DFT results

* Pt-Zn compound PtZn8 (I4/mmm, tetragonal): PET-OMAD-S (machine-learned potential) G_Hill 19.70 GPa, modulus of elasticity (Hill average) 55.65 GPa, elastic constant C11 128.0 GPa, elastic constant C12 84.86 GPa, elastic constant C13 102.9 GPa, elastic constant C33 122.5 GPa
* NaMgAsI6 (P312): MN15-L calculated smallest direct gap 2.550 eV
* hafnium titanium nitride (HfTi4N5) (I4/mmm, tetragonal), +1.5% strain applied along the [110] axis: DFT-r2SCAN strain averaged over the two transverse directions -0.277 %
* zinc manganese chromium oxide (ZnMn2CrO6) (R3, rhombohedral), ε_biax = +1.5% in the (0001) plane, all other strains zero: DFT-PBEsol maximum site-projected spin moment 3.154 Bohr magnetons, strain energy 5.877 meV atom⁻¹, average in-plane stress (tensile positive) 6.908 GPa